## cubic BaSnO₃ in Pm3̄m, no. 221
PET-OMAD-S (machine-learned potential) results
remark: without LO-TO splitting
highest zone-center phonon: 606 cm⁻¹
measured: highest zone-centre phonon 723 cm⁻¹ (cubic perovskite, single crystal, LO3 mode, flux-grown, far-IR spectroscopy)

## ordered Mg₀.₅Cd₀.₅S in P3m1, no. 156, uniaxial [0001] strain of +1.5%
DFT (PBEsol) results
remark: without LO-TO splitting
highest zone-center phonon: 326 cm⁻¹

## T2-MgAl₂C₂
DFT (PBEsol) results
remark: without LO-TO splitting
highest zone-center phonon: 651 cm⁻¹

## chalcopyrite CuAlTe₂
DFT (PBE) results
remark: without LO-TO splitting
highest zone-center phonon: 308 cm⁻¹

## KCuTe in P4/nmm, no. 129
DFT-LDA results
remark: without LO-TO splitting
highest zone-center phonon: 158 cm⁻¹

## AlB2-type VB₂ in P6/mmm, no. 191, uniaxial [112̄0] strain of -0.75%
DFT (PBEsol) results
remark: without LO-TO splitting
highest zone-center phonon: 963 cm⁻¹

## D022 TiAl3 in I4/mmm
PET-OMat-S (machine-learned potential) results
remark: without LO-TO splitting
highest zone-center phonon: 340 cm⁻¹

## InB₂N₃ in P3m1, no. 156
DFT-LDA results
remark: without LO-TO splitting
highest zone-center phonon: 1231 cm⁻¹